Simulation summary

rev-vdW-DF2//r2SCAN+rVV10 gives the reaction OctSH → C8H17S* + H* (by S-H scission, opening one of the surface's Si-O bonds; OctSH = 1-octanethiol) on a-SiO2 (4.1 OH/nm²) (2.90 nm² surface unit cell) (remark: r2SCAN+rVV10 missed its lab check on barriers; a lower path may exist; one patch of a glass that a learned potential made; the slab has a lower form) an energy barrier with respect to the adsorbed state of 1.75 eV and a saddle-point energy relative to the isolated reactants of 0.75 eV.